First-principles data

Task: estimate the DFT (r2SCAN) result for ZnMnHf2 [P4/mmm].
Answer: orbital-resolved DOS at EF for Hf 5d (eV⁻¹ per Hf atom) 0.53, orbital-resolved DOS at EF for Mn 3d (eV⁻¹ per Mn atom) 0.43 and orbital-resolved DOS at EF for Zn 3d (eV⁻¹ per Zn atom) 0.019

Q: What does hybrid DFT (HSE06) give for C7H4BrNO3 [P21/c]?
A: The computed smallest valence-to-conduction band separation at the same k-point is 3.58 eV and the computed fundamental gap including spin–orbit effects is 3.46 eV.

Task: estimate the DFT (r2SCAN) result for Ca2Pt3CuSi4 [P-4m2].
Answer: interband ε2 at 0.5 eV 76, interband ε2 at 0.75 eV 55, interband ε2 at 1 eV 37, interband ε2 at 1.25 eV 24, interband ε2 at 1.5 eV 22 and interband ε2 at 2 eV 11

Q: What does DFT (r2SCAN) give for ThHg2 [P63/mmc]?
A: The ⟨q_Bader⟩(Th) is 1.74 e and the ⟨q_Bader⟩(Hg) is -0.87 e.

Q: What does DFT (r2SCAN) give for Ti6Sn5 [P63/mmc]?
A: The mean ε2 over 800–2500 nm (interband only, no Drude term) is 35.

Task: estimate the DFT (r2SCAN) result for Rh6PrGe4 [P-6m2].
Answer: distance between the nearest rhodium and germanium atoms 2.48 Å and distance between the nearest praseodymium and germanium atoms 3.14 Å

Q: What does DFT (r2SCAN) give for In3Ca4 [R-3m]?
A: The unscreened free-electron (Drude) plasma energy is 2.67 eV, the minimum unscreened ħω_p over polarizations is 2.32 eV, the lowest plasmon energy is 10.21 eV, the −ε1/ε2 at 633 nm is 0.51, the solar absorptance of an opaque sample is 39 % and the daylight transmittance of a 10 nm film is 33 %.

Q: What does DFT (r2SCAN) give for Ir5Co3 [C2/c]?
A: The plasma frequency is 3.87 eV, the RMS Fermi velocity is 2.92 ×10⁵ m/s, the product of resistivity and mean free path is 10.5 ×10⁻¹⁶ Ω m², the ħω_p,min is 3.43 eV, the largest principal plasma frequency is 4.31 eV and the figure of merit ρλ along the optimal transport axis is 8.41 ×10⁻¹⁶ Ω m².

Task: estimate the DFT (r2SCAN) result for PdPt6Zn [P4/mmm].
Answer: unscreened free-electron (Drude) plasma energy 5.78 eV, minimum unscreened ħω_p over polarizations 5.29 eV, −ε1/ε2 at 633 nm 0.96, solar absorptance of an opaque sample 24 %, daylight transmittance of a 10 nm film 20 % and bandwidth of hyperbolic dispersion 0.00 eV

Task: estimate the r2SCAN+rVV10 result for Bi2ZrCs2 [Ibam].
Answer: occupation n_5p per Cs atom 6.0, occupied Cs 5p band centre relative to the VBM -9.69 eV, occupation n_4d per Zr atom 2.8, occupied Zr 4d band centre relative to the VBM -1.67 eV, occupation n_6s per Bi atom 1.8 and occupied Bi 6s band centre relative to the VBM -10.26 eV

Task: estimate the DFT (r2SCAN) result for PtTi [Pnma].
Answer: C_abs/V of a small sphere in water (400–700 nm) 11 μm²/μm³ and C_abs/V of a small sphere in water (700–1350 nm) 3.7 μm²/μm³

Task: estimate the r2SCAN+U result for Pt2Mn2O7 [Fd-3m].
Answer: occupation n_3d per Mn atom 5.0, EF-referenced center of mass of the occupied Mn 3d partial DOS -3.32 eV, occupation n_5d per Pt atom 7.5, EF-referenced center of mass of the occupied Pt 5d partial DOS -3.99 eV, occupation n_2p per O atom 4.9 and EF-referenced center of mass of the occupied O 2p partial DOS -3.87 eV

Q: What does r2SCAN+rVV10 give for Li2C5O5·2H2O [C2/c]?
A: The ΔE_hull is 177 meV atom⁻¹, the cohesive energy (E_coh) is 5.05 eV per atom and the ρ is 1.83 g/cc.

Task: estimate the r2SCAN+rVV10 result for Y3Bi2Te [Immm].
Answer: N(EF) 0.32 per eV per atom

Task: estimate the hybrid DFT (HSE06) result for Pb2MgIrO6 [P21/c].
Answer: computed band gap 0.52 eV

Q: What does r2SCAN+U give for Ti2MnGeO6 [R3]?
A: The mean Bader basin volume V_Bader of Mn is 10.8 Å³, the mean Bader basin volume V_Bader of Ti is 6.9 Å³, the mean Bader basin volume V_Bader of Ge is 13.9 Å³ and the mean Bader basin volume V_Bader of O is 13.1 Å³.

Task: estimate the r2SCAN+rVV10 result for NiK2As2 [Cmcm].
Answer: electron DOS effective mass 1.4 m0, effective density of states in the conduction band at 300 K 4e+19 per cm³, E_CB2 − E_CB1 0.09 eV, hole effective mass mp* 1.5 m0, hole density-of-states effective mass 7.5 m0 and 300 K effective density of valence-band states NV 5.1e+20 per cm³

Task: estimate the DFT (r2SCAN) result for SrLiBS3 [Pnma].
Answer: B/G 1.78, P-wave velocity VP 4.92 km/s, transverse speed of sound 2.79 km/s, average speed of sound 3.10 km/s, Debye temperature 339 K and minimum phonon thermal conductivity 0.79 W/(m K)

Q: What does r2SCAN+rVV10 give for C12H9ClFNO3 [P-1]?
A: The hole effective mass along a is 5.3 m0.

Q: What does r2SCAN shifted to the HSE06 gap give for In2CaS4 [Cccm]?
A: The long-wavelength refractive index is 2.37, the electronic part of the relative permittivity (εel) is 5.63, the n at 589 nm is 2.51, the long-wavelength birefringence is 0.208, the birefringence at 589 nm is 0.245 and the Abbe number is 13.

Q: What does DFT (r2SCAN) give for CaAgGa4 [Cmcm]?
A: The intensity reflection coefficient at 450 nm is 70 %, the intensity reflection coefficient at 550 nm is 73 %, the intensity reflection coefficient at 633 nm is 72 % and the intensity reflection coefficient at 650 nm is 73 %.

Task: estimate the r2SCAN+rVV10 result for C10H10O7 [P-1].
Answer: distance between the nearest hydrogen and oxygen atoms 0.98 Å, distance between the nearest carbon and hydrogen atoms 1.08 Å, distance between the nearest carbon and oxygen atoms 1.22 Å and nearest-neighbour C–C distance 1.39 Å

Q: What does DFT (r2SCAN) give for Ga4Zn2Sr3 [P-6m2]?
A: The nearest-neighbour Ga–Ga distance is 2.50 Å, the distance between the nearest zinc and gallium atoms is 2.50 Å, the nearest-neighbour Zn–Zn distance is 2.50 Å and the distance between the nearest strontium and gallium atoms is 3.41 Å.

Q: What does hybrid DFT (HSE06) give for Fe4Zn3Bi6O24 [P-1]?
A: The computed band gap is 1.00 eV.

Task: estimate the r2SCAN+rVV10 result for Cd2MgCs3Cl9 [P-3m1].
Answer: electron effective mass in the ab plane 0.32 m0 and electron effective mass along c 0.35 m0

Q: What does DFT (r2SCAN) give for PuCuPO [P4/nmm]?
A: The cell volume per atom is 14.9 Å3/atom.

Task: estimate the DFT (r2SCAN) result for AlCu2Ni6Ca3 [R-3m].
Answer: mean Bader basin volume V_Bader of Ca 12.7 Å³, mean Bader basin volume V_Bader of Ni 17.0 Å³, mean Bader basin volume V_Bader of Cu 14.3 Å³ and mean Bader basin volume V_Bader of Al 10.4 Å³

Task: estimate the DFT (r2SCAN) result for GaNdGe2O7 [P21/c].
Answer: electron DOS effective mass 0.38 m0, effective density of states in the conduction band at 300 K 5.8e+18 per cm³, E_CB2 − E_CB1 1.26 eV, hole effective mass mp* 4.2 m0, hole density-of-states effective mass 6.3 m0 and 300 K effective density of valence-band states NV 4e+20 per cm³

Task: estimate the r2SCAN+U result for FeSr2F7 [P21/c].
Answer: C44 43.1 GPa, C55 43.6 GPa, C66 41.2 GPa, C15 -3.5 GPa, C25 -0.6 GPa and C35 2.3 GPa

Q: What does r2SCAN+rVV10 give for C [Fmmm]?
A: The N(EF) is 0.008 per eV per atom.

Q: What does r2SCAN+rVV10 shifted to the HSE06 gap give for TaK2Cl6 [I4/mmm]?
A: The long-wavelength refractive index is 1.83, the electronic part of the relative permittivity (εel) is 3.35, the n at 589 nm is 1.87, the long-wavelength birefringence is 0.033, the birefringence at 589 nm is 0.024 and the E_onset (direct absorption, α = 1/μm) is 1.64 eV.
Experimentally, TaK2Cl6 (phase not stated) has a refractive index of 1.789.

Q: What does r2SCAN+U give for CaLaAgFeO6 [P1]?
A: The occupation n_4d per Ag atom is 9.1, the occupied Ag 4d band centre relative to the VBM is -4.32 eV, the occupation n_5d per La atom is 1.2, the occupied La 5d band centre relative to the VBM is -2.98 eV, the occupation n_4f per La atom is 0.2 and the occupied La 4f band centre relative to the VBM is -1.94 eV.